First-principles data

Task: estimate the rev-vdW-DF2 result for an ordered monolayer of the silanetriol C8H20O3Si (O-H* + R-Si(OH)3 → O-Si(OH)2R* + H2O, R = octyl) on OH-terminated α-cristobalite SiO2(101) (single silanols, 4.9 nm⁻²) (4.9 molecules per nm², 2 per cell) (remark: this kind of calculation missed its lab check; the silanes aren't cross-linked).
Answer: adlayer thickness from the outermost atom of the uncoated surface to that of the adsorbates, disregarding hydrogen 11.7 Å